Simulation summary

Within PBE, Ta on the Sr site in trigonal SrGa₂H₂ (No. 164) (1 in 8) is found to have a mean distance from the doped site to its 6 nearest neighbours of 2.067 Å and a change in volume per atom of -1.568 %.